First-principles data

OH-terminated m-HfO2(001) (7.6 bridging OH nm⁻²), F atom (bonded to Hf of the surface; F-surface Hf 1.99 Å) of reacted NF3 (split into NO (with O from the slab, on O) and 3 × F (on Hf)), adsorbate coverage of 0.95 per nm² | PBEsol ΔSCF on r2SCAN+rVV10 geometries (remark: its lab check passed, but had no case like this; other products may be lower) | F 1s core-level binding energy (CLBE, from the surface's pre-adsorption vacuum level, aligned to one measured peak) 689.11 eV